{"formula": "cubic TaP2O7", "sg": "#205", "xc": "DFT (r2SCAN)", "mean Bader effective charge QB of Ta [e]": 2.79, "mean Bader effective charge QB of P [e]": 3.94, "mean Bader effective charge QB of O [e]": -1.53}